Calculated properties

baddeleyite-type HfO2, Be_Hf, N↑ − N↓ equivalent to 1 μB at q = -1 and 0 μB at q = -2 by HSE06 (remark: it has rearranged away from the named sites; one charge is never the lowest (negative U); from an extrapolated curve; such values missed their lab check) -> reorganisation energy λ for q = -1, starting at the q = -2 equilibrium geometry 1.12 eV, dimensionless Huang–Rhys coupling constant S for the defect relaxing in charge state -1 from its charge -2 geometry 33